Computed values

the study of a defect (r2SCAN+rVV10, against HSE06's band edges) predicts that an interstitial H atom in Be2HgTe3 (Cc) has a ΔHf of the defect at EF = E_VBM + Eg/2 in its most favorable growth limit of 1.65 eV. the study of a defect (r2SCAN, against HSE06's band edges) predicts that an interstitial H atom in Al2GaInSb4 (I-42m) has a ΔHf of the defect at EF = E_VBM + Eg/2 in its most favorable growth limit of 1.84 eV. the study of a defect (r2SCAN+rVV10, against HSE06's band edges) gives interstitial H in GeSi7C8 (P3m1) a ΔHf of the defect at EF = E_VBM + Eg/2 in its most favorable growth limit of 3.03 eV and a formation energy of H_i⁺ at the VBM of 1.60 eV. the study of a defect (r2SCAN+rVV10, against HSE06's band edges) predicts that an interstitial H atom in AsIn7P6 (I-4m2) has a ΔHf of the defect at EF = E_VBM + Eg/2 in its most favorable growth limit of 1.57 eV. the study of a defect (r2SCAN+rVV10, against HSE06's band edges) predicts that an interstitial H atom in Se3Te (P3121) has a ΔHf of the defect at EF = E_VBM + Eg/2 in its most favorable growth limit of 1.37 eV. the study of a defect (r2SCAN, against HSE06's band edges, with one trapped carrier's self-interaction removed) gives an interstitial H atom in BiLi3 (Pm-3m) a ΔHf of the defect at EF = E_VBM + Eg/2 in its most favorable growth limit of 1.42 eV. the study of a defect (r2SCAN+rVV10, against HSE06's band edges, with one trapped carrier's self-interaction removed) gives Be on Al's site in CsMgAlTe3 (C2/c) a ΔHf of the defect at EF = E_VBM + Eg/2 in its most favorable growth limit of 0.47 eV. the study of a defect (r2SCAN+rVV10, against HSE06's band edges) predicts that an interstitial H atom in Ge3Se2Te (Pnma) has a ΔHf of the defect at EF = E_VBM + Eg/2 in its most favorable growth limit of 1.42 eV. the study of a defect (r2SCAN, against HSE06's band edges) gives a Cu monovacancy in sulvanite-type Cu3S4Ta (P-43m) a ΔHf of the defect at EF = E_VBM + Eg/2 in its most favorable growth limit of -0.07 eV. the study of a defect (r2SCAN+rVV10, against HSE06's band edges) predicts that an interstitial H atom in As2Te3 (P21/c) has a ΔHf of the defect at EF = E_VBM + Eg/2 in its most favorable growth limit of 1.32 eV. the study of a defect (r2SCAN, against HSE06's band edges) gives interstitial Cu in HfGeO4 (I41/a) a ΔHf of the defect at EF = E_VBM + Eg/2 in its most favorable growth limit of 4.05 eV and a mid-gap formation enthalpy ΔHf of the Cu interstitial (Δμ_Cu = 0 relative to the element) of 4.05 eV. the study of a defect (r2SCAN+rVV10, against HSE06's band edges, with one trapped carrier's self-interaction removed) predicts that a Li monovacancy in As3LiO8 (C2/c) has a ΔHf of the defect at EF = E_VBM + Eg/2 in its most favorable growth limit of 1.82 eV. the study of a defect (r2SCAN+rVV10, against HSE06's band edges) gives Li on the Be site in Be2CuGaTe4 (I-42m) a ΔHf of the defect at EF = E_VBM + Eg/2 in its most favorable growth limit of -0.06 eV. the study of a defect (r2SCAN+rVV10, against HSE06's band edges) gives an interstitial H atom in Br16Cd3MgSb8Si2 (P3m1) a ΔHf of the defect at EF = E_VBM + Eg/2 in its most favorable growth limit of 1.44 eV. the study of a defect (r2SCAN, against HSE06's band edges) predicts that Si on the P site in AlBePTe (R3m) has a ΔHf of the defect at EF = E_VBM + Eg/2 in its most favorable growth limit of 0.84 eV. the study of a defect (r2SCAN, against HSE06's band edges) gives an interstitial Au atom in AlGeLaO6Sr (R3) a ΔHf of the defect at EF = E_VBM + Eg/2 in its most favorable growth limit of 9.14 eV and a mid-gap formation enthalpy ΔHf of the Au interstitial (Δμ_Au = 0 relative to the element) of 9.14 eV. the study of a defect (r2SCAN+rVV10, against HSE06's band edges) predicts that interstitial H in ZnAl2SnSb4 (I-4) has a ΔHf of the defect at EF = E_VBM + Eg/2 in its most favorable growth limit of 1.74 eV. the study of a defect (r2SCAN, against HSE06's band edges) gives P on the S site in Be2CdMgS4 (Pc) a ΔHf of the defect at EF = E_VBM + Eg/2 in its most favorable growth limit of 1.17 eV. the study of a defect (r2SCAN+rVV10, against HSE06's band edges) gives an interstitial H atom in ordered Mg0.25Hg0.75Te (P-43m) a ΔHf of the defect at EF = E_VBM + Eg/2 in its most favorable growth limit of 1.43 eV. the study of a defect (r2SCAN+rVV10, against HSE06's band edges, with one trapped carrier's self-interaction removed) gives Cl on the O site in Bi2O16SiSr2W3 (P-4) a ΔHf of the defect at EF = E_VBM + Eg/2 in its most favorable growth limit of 0.66 eV. the study of a defect (r2SCAN, against HSE06's band edges, with one trapped carrier's self-interaction removed) gives P on the S site in CdKMgS2Se2Y (R3m) a ΔHf of the defect at EF = E_VBM + Eg/2 in its most favorable growth limit of 1.23 eV. the study of a defect (r2SCAN, against HSE06's band edges) predicts that N on the O site in Au3LaO6 (C2/c) has a ΔHf of the defect at EF = E_VBM + Eg/2 in its most favorable growth limit of 3.95 eV. the study of a defect (r2SCAN, against HSE06's band edges) predicts that interstitial H in Ca3GeO (R-3m) has a ΔHf of the defect at EF = E_VBM + Eg/2 in its most favorable growth limit of 0.78 eV. the study of a defect (r2SCAN, against HSE06's band edges, with one trapped carrier's self-interaction removed) predicts that Rb on the Sr site in IMgSbSr (P3m1) has a ΔHf of the defect at EF = E_VBM + Eg/2 in its most favorable growth limit of 0.47 eV.